Calculated properties

Within PBEsol on HSE06 geometries, a P–B defect pair (P_Si–B_Si) in beta-trisilicon tetranitride (charge +1, spin 1/2, about C1 symmetry, nucleus: N with 3 Si at 1.74 to 1.75 Å, 2.77 Å from the atom with the most spin) is found to have an isotropic ¹⁴N hyperfine coupling a of 5.42 MHz, an axial ¹⁴N hyperfine coupling b (A∥ = a + 2b) of 5.75 MHz, a quadrupole coupling eQVzz/h of ¹⁴N of -1.27 MHz and a net spin on the atom (in its Voronoi cell) of 0.109 electrons.